Simulation summary

| formula | case | method | remark | result |
|---|---|---|---|---|
| amorphous In-Zn oxide (In:Zn = 1:3) | O atom (bonded to 1 In and 3 Zn; 3.63 Å from the defect) at an O vacancy (charge 0; the missing O was bonded to 2 In and 1 Zn; nearest metals Zn at 1.2 Å, In at 1.9 Å, In at 2.1 Å, Zn at 3.2 Å and Zn at 3.4 Å) | DFT-r2SCAN | such values missed their lab check; a learned potential made the glass | quadrupole coupling C_Q of ¹⁷O -3.12 MHz; field-gradient asymmetry η 0.59 |
| amorphous gallium zinc oxide with an atomic Ga:Zn ratio of 1:1 | O atom (bonded to 1 Ga and 3 Zn; 2.68 Å from the defect) at interstitial H (charge -1; as H on metal; nearest metals Zn at 1.6 Å, Zn at 1.7 Å, Ga at 2.8 Å, Ga at 3.3 Å and Zn at 3.4 Å) | LAK on r2SCAN geometries | such values missed their lab check; a learned potential made the glass; usually not the lowest form at this charge; includes a lasting rearrangement of the glass | quadrupole coupling C_Q of ¹⁷O -2.50 MHz |
| amorphous indium gallium oxide with an atomic In:Ga ratio of 1:2 | O atom (bonded to 1 In and 2 Ga; 3.14 Å from the defect) at an O vacancy holding one H (charge -1; as H on metal; the missing O was bonded to 1 In and 2 Ga; nearest metals Ga at 1.5 Å, In at 1.6 Å, Ga at 2.3 Å, Ga at 3.3 Å and In at 3.4 Å) | DFT-r2SCAN | such values missed their lab check; a learned potential made the glass; metals trap two of the electrons, and in HSE06 such forms are almost never as stable as charge +1 | quadrupole coupling C_Q of ¹⁷O 5.60 MHz; field-gradient asymmetry η 0.21 |
| amorphous Ga-Zn oxide (Ga:Zn = 1:2) | O atom (bonded to 1 Ga and 3 Zn; 2.61 Å from the defect) at interstitial H (charge +1; as a hydroxyl; nearest metals Ga at 2.4 Å, Zn at 2.5 Å, Zn at 2.5 Å, Zn at 2.7 Å and Zn at 2.7 Å) | HSE06 on r2SCAN geometries | such values missed their lab check; a learned potential made the glass; includes a lasting rearrangement of the glass | quadrupole coupling C_Q of ¹⁷O 2.47 MHz |
| amorphous indium gallium oxide with an atomic In:Ga ratio of 1:5 | O atom (bonded to 3 Ga; 3.68 Å from the defect) at an O vacancy with one H 2.9 Å away (charge -1; as H on metal; the missing O was bonded to 4 Ga; the metals nearest to the vacant site are Ga at 1.4 Å, Ga at 1.5 Å, Ga at 2.4 Å, Ga at 3.5 Å and Ga at 3.8 Å) | LAK on r2SCAN geometries | such values missed their lab check; a learned potential made the glass; metals trap two of the electrons, and in HSE06 such forms are almost never as stable as charge +1 | quadrupole coupling C_Q of ¹⁷O 6.25 MHz |
| amorphous In-Ga-Zn-O (In:Ga:Zn = 2:1:3) | O atom (bonded to 2 In and 1 Ga; to 2 In, 1 Ga and 1 Zn without the defect; 1.62 Å from the defect) at interstitial H (charge -1; as a hydroxyl; nearest metals Zn at 2.1 Å, Zn at 2.3 Å, Zn at 2.4 Å, In at 2.5 Å and In at 2.7 Å) | LAK on r2SCAN geometries | such values missed their lab check; a learned potential made the glass; the structure isn't a minimum in HSE06; metals trap two of the electrons, and in HSE06 such forms are almost never as stable as charge +1; includes a lasting rearrangement of the glass | quadrupole coupling C_Q of ¹⁷O -3.65 MHz |
| amorphous In-Ga-Zn-O (In:Ga:Zn = 2:3:1) | O atom (bonded to 1 In, 1 Ga and 2 Zn; 3.76 Å from the defect) at an O vacancy (charge +2; the missing O was bonded to 1 In and 2 Ga; nearest metals Ga at 2.4 Å, In at 2.5 Å, Ga at 3.4 Å, In at 3.4 Å and Ga at 3.4 Å) | HSE06 on r2SCAN geometries | such values missed their lab check; a learned potential made the glass; includes a lasting rearrangement of the glass; the sign means little, as η is near 1 | quadrupole coupling C_Q of ¹⁷O 3.11 MHz |
| amorphous indium zinc oxide with an atomic In:Zn ratio of 2:1 | O atom (bonded to 3 In and 1 Zn; 3.10 Å from the defect) at an O vacancy (charge 0; the missing O was bonded to 2 In and 1 Zn; nearest metals In at 1.5 Å, In at 1.9 Å, Zn at 2.1 Å, Zn at 3.6 Å and In at 3.6 Å) | LAK on r2SCAN geometries | such values missed their lab check; a learned potential made the glass; includes a lasting rearrangement of the glass | quadrupole coupling C_Q of ¹⁷O 2.44 MHz |
| amorphous In-Ga-Zn-O (In:Ga:Zn = 5:1:6) | O atom (bonded to 1 In and 3 Zn; 3.08 Å from the defect) at an O vacancy (charge 0; the missing O was bonded to 3 In and 1 Zn; nearest metals Zn at 1.6 Å, In at 2.1 Å, In at 2.3 Å, In at 2.8 Å and In at 2.9 Å) | HSE06 on r2SCAN geometries | such values missed their lab check; a learned potential made the glass | quadrupole coupling C_Q of ¹⁷O -2.80 MHz |
| amorphous In-Ga-Zn oxide (In:Ga:Zn = 1:2:1) | O atom (bonded to 1 In, 1 Ga and 2 Zn; 3.86 Å from the defect) at interstitial H (charge +1; as a hydroxyl; nearest metals Ga at 2.5 Å, Ga at 2.5 Å, Zn at 2.9 Å, In at 3.0 Å and In at 4.0 Å) | LAK on r2SCAN geometries | such values missed their lab check; a learned potential made the glass; includes a lasting rearrangement of the glass; the sign means little, as η is near 1 | quadrupole coupling C_Q of ¹⁷O -3.35 MHz |
| amorphous-phase In2O3 | O atom (bonded to 4 In; 2.50 Å from the defect) at interstitial H (charge +1; as a hydroxyl; nearest metals In at 2.4 Å, In at 2.7 Å, In at 2.7 Å, In at 2.8 Å and In at 2.8 Å) | LAK on r2SCAN geometries | such values missed their lab check; a learned potential made the glass | quadrupole coupling C_Q of ¹⁷O -2.92 MHz |
| amorphous In-Zn oxide (In:Zn = 1:1) | O atom (bonded to 4 In at 2.05 to 2.35 Å), defect-free, quenched sample 6 | DFT-r2SCAN | such values missed their lab check; a learned potential made the glass | quadrupole coupling C_Q of ¹⁷O 1.98 MHz; field-gradient asymmetry η 0.18 |
| amorphous In-Ga-Zn-O (In:Ga:Zn = 3:1:1) | O atom (bonded to 3 In and 1 Zn; 3.71 Å from the defect) at an O vacancy (charge +2; the missing O was bonded to 4 In; nearest metals In at 2.2 Å, In at 2.5 Å, In at 2.6 Å, In at 2.7 Å and In at 3.1 Å) | LAK on r2SCAN geometries | such values missed their lab check; a learned potential made the glass | quadrupole coupling C_Q of ¹⁷O -2.15 MHz |
| amorphous In-Ga oxide (In:Ga = 2:1) | O atom (bonded to 3 In and 1 Ga at 1.89 to 2.49 Å), defect-free, quenched sample 7 | HSE06 on r2SCAN geometries | such values missed their lab check; a learned potential made the glass | quadrupole coupling C_Q of ¹⁷O -4.27 MHz |
| amorphous indium gallium oxide with an atomic In:Ga ratio of 1:1 | O atom (bonded to 4 In at 2.07 to 2.38 Å), defect-free, quenched sample 5 | HSE06 on r2SCAN geometries | such values missed their lab check; a learned potential made the glass | quadrupole coupling C_Q of ¹⁷O -2.30 MHz |
| amorphous In-Ga-Zn oxide (In:Ga:Zn = 3:2:1) | O atom (bonded to 2 In and 1 Ga at 1.86 to 2.20 Å), defect-free, quenched sample 7 | HSE06 on r2SCAN geometries | such values missed their lab check; a learned potential made the glass | quadrupole coupling C_Q of ¹⁷O -3.57 MHz |
| amorphous In-Ga-Zn-O (In:Ga:Zn = 3:1:2) | O atom (bonded to 3 In and 1 Zn; 2.47 Å from the defect) at an O vacancy with one H 3.6 Å away (charge -1; as H on metal; the missing O was bonded to 3 In and 1 Ga; the metals nearest to the vacant site are Zn at 1.5 Å, Ga at 1.6 Å, In at 2.5 Å, Zn at 2.8 Å and Zn at 3.5 Å) | LAK on r2SCAN geometries | such values missed their lab check; a learned potential made the glass; it may ionize in a larger cell; metals trap two of the electrons, and in HSE06 such forms are almost never as stable as charge +1 | quadrupole coupling C_Q of ¹⁷O 1.85 MHz |
| amorphous-phase Ga2O3 | O atom (bonded to 3 Ga; 3.82 Å from the defect) at an O vacancy (charge 0; the missing O was bonded to 4 Ga; nearest metals Ga at 1.2 Å, Ga at 1.7 Å, Ga at 2.2 Å, Ga at 2.5 Å and Ga at 3.5 Å) | HSE06 on r2SCAN geometries | such values missed their lab check; a learned potential made the glass | quadrupole coupling C_Q of ¹⁷O 4.99 MHz |
| amorphous In-Ga-Zn-O (In:Ga:Zn = 4:1:1) | O atom (bonded to 3 In; to 4 In without the defect; 2.84 Å from the defect) at an O vacancy (charge +2; the missing O was bonded to 2 In and 1 Ga; nearest metals Ga at 2.2 Å, In at 2.3 Å, In at 2.4 Å, Zn at 3.0 Å and In at 3.0 Å) | DFT-r2SCAN | such values missed their lab check; a learned potential made the glass; includes a lasting rearrangement of the glass | quadrupole coupling C_Q of ¹⁷O 5.73 MHz; field-gradient asymmetry η 0.43 |
| amorphous In-Ga-Zn-O (In:Ga:Zn = 1:4:1) | O atom (bonded to 3 In; 3.54 Å from the defect) at interstitial H (charge -1; as a hydroxyl; nearest metals Ga at 2.5 Å, Zn at 2.7 Å, In at 2.7 Å, Ga at 3.0 Å and In at 3.0 Å) | LAK on r2SCAN geometries | such values missed their lab check; a learned potential made the glass; it may ionize in a larger cell; metals trap two of the electrons, and in HSE06 such forms are almost never as stable as charge +1; includes a lasting rearrangement of the glass; the sign means little, as η is near 1 | quadrupole coupling C_Q of ¹⁷O -3.02 MHz |
| amorphous gallium zinc oxide with an atomic Ga:Zn ratio of 2:1 | O atom (bonded to 1 Ga and 2 Zn; 3.44 Å from the defect) at an O vacancy (charge 0; the missing O was bonded to 2 Ga and 1 Zn; nearest metals Ga at 1.6 Å, Zn at 1.8 Å, Ga at 2.3 Å, Ga at 2.5 Å and Zn at 3.4 Å) | LAK on r2SCAN geometries | such values missed their lab check; a learned potential made the glass | quadrupole coupling C_Q of ¹⁷O 4.29 MHz |
| amorphous In-Ga-Zn oxide (In:Ga:Zn = 10:1:1) | O atom (bonded to 3 In; 2.96 Å from the defect) at two interstitial H from a split H2 (charge 0; as one H on metal and a hydroxyl; the metals nearest to either H are In at 1.9 Å, In at 2.0 Å, In at 2.5 Å, In at 2.6 Å and In at 2.7 Å) | HSE06 on r2SCAN geometries | such values missed their lab check; a learned potential made the glass | quadrupole coupling C_Q of ¹⁷O 3.83 MHz |
| amorphous In-Zn oxide (In:Zn = 1:2) | O atom (bonded to 5 Zn; 3.06 Å from the defect) at interstitial H (charge -1; as H on metal; nearest metals Zn at 1.7 Å, Zn at 1.7 Å, Zn at 2.6 Å, Zn at 2.7 Å and Zn at 2.9 Å) | LAK on r2SCAN geometries | such values missed their lab check; a learned potential made the glass; usually not the lowest form at this charge; includes a lasting rearrangement of the glass | quadrupole coupling C_Q of ¹⁷O 1.87 MHz |
| amorphous In-Ga-Zn oxide (In:Ga:Zn = 2:1:1) | O atom (bonded to 3 In; 2.99 Å from the defect) at an O vacancy holding two H (charge 0; as two H on metals; the missing O was bonded to 3 In; nearest metals In at 1.9 Å, In at 2.1 Å, In at 2.3 Å, In at 3.1 Å and Ga at 3.4 Å) | HSE06 on r2SCAN geometries | such values missed their lab check; a learned potential made the glass | quadrupole coupling C_Q of ¹⁷O 4.29 MHz |
| amorphous In-Ga-Zn-O (In:Ga:Zn = 1:1:4) | O atom (bonded to 2 In and 2 Zn; 2.64 Å from the defect) at interstitial H (charge -1; as H on metal; nearest metals Zn at 1.7 Å, In at 2.0 Å, Zn at 2.8 Å, In at 3.3 Å and Zn at 3.4 Å) | HSE06 on r2SCAN geometries | such values missed their lab check; a learned potential made the glass; usually not the lowest form at this charge | quadrupole coupling C_Q of ¹⁷O -2.44 MHz |
| amorphous In-Ga-Zn oxide (In:Ga:Zn = 4:2:3) | O atom (bonded to 2 In, 1 Ga and 1 Zn; 2.66 Å from the defect) at an O vacancy with one H 3.4 Å away (charge -1; as H on metal; the missing O was bonded to 1 In, 1 Ga and 2 Zn; the metals nearest to the vacant site are In at 1.4 Å, In at 2.1 Å, In at 2.1 Å, Zn at 3.0 Å and Ga at 3.4 Å) | HSE06 on r2SCAN geometries | such values missed their lab check; a learned potential made the glass; metals trap two of the electrons, and in HSE06 such forms are almost never as stable as charge +1 | quadrupole coupling C_Q of ¹⁷O 2.23 MHz |
| amorphous In-Ga-Zn-O (In:Ga:Zn = 1:3:6) | O atom (bonded to 2 In and 2 Zn; 3.49 Å from the defect) at an O vacancy with one H 2.9 Å away (charge -1; as H on metal; the missing O was bonded to 1 Ga and 3 Zn; the metals nearest to the vacant site are Zn at 1.7 Å, Ga at 1.7 Å, Zn at 1.7 Å, Zn at 2.6 Å and Zn at 2.9 Å) | LAK on r2SCAN geometries | such values missed their lab check; a learned potential made the glass; metals trap two of the electrons, and in HSE06 such forms are almost never as stable as charge +1 | quadrupole coupling C_Q of ¹⁷O -1.97 MHz |
| amorphous In-Ga-Zn-O (In:Ga:Zn = 2:1:2) | O atom (bonded to 3 In and 1 Zn; 1.68 Å from the defect) at interstitial H (charge -1; as a hydroxyl; nearest metals In at 2.6 Å, Zn at 2.6 Å, Zn at 2.6 Å, In at 2.7 Å and In at 2.8 Å) | DFT-r2SCAN | such values missed their lab check; a learned potential made the glass; it may ionize in a larger cell; metals trap two of the electrons, and in HSE06 such forms are almost never as stable as charge +1; the sign means little, as η is near 1 | quadrupole coupling C_Q of ¹⁷O -2.52 MHz; field-gradient asymmetry η 0.94 |
| amorphous In-Ga-Zn-O (In:Ga:Zn = 1:3:2) | O atom (bonded to 1 In, 1 Ga and 1 Zn; 2.74 Å from the defect) (the lower in coupling of 2 such) at an O vacancy (charge +2; the missing O was bonded to 2 Ga and 1 Zn; nearest metals Ga at 2.0 Å, Zn at 2.2 Å, Ga at 2.2 Å, Ga at 2.9 Å and Ga at 2.9 Å) | HSE06 on r2SCAN geometries | such values missed their lab check; a learned potential made the glass | quadrupole coupling C_Q of ¹⁷O 5.67 MHz |
| amorphous indium zinc oxide with an atomic In:Zn ratio of 1:5 | O atom (bonded to 4 Zn; 3.32 Å from the defect) at an O vacancy with one H 2.6 Å away (charge +1; as H on metal; the missing O was bonded to 1 In and 3 Zn; the metals nearest to the vacant site are Zn at 2.4 Å, Zn at 2.6 Å, Zn at 2.7 Å, In at 2.9 Å and Zn at 3.1 Å) | LAK on r2SCAN geometries | such values missed their lab check; a learned potential made the glass; includes a lasting rearrangement of the glass | quadrupole coupling C_Q of ¹⁷O 2.50 MHz |